Computed values

Sr6PtAg in Amm2, No. 38 by PBEsol => formation enthalpy -0.31 eV atom⁻¹
Sc4LiCu in Cmmm, No. 65 by r2SCAN => DOS near EF (about ±0.2 eV) 0.929 states/eV per atom, spin polarization P close to the Fermi level 28.85 %, maximum local spin moment 0.418 μB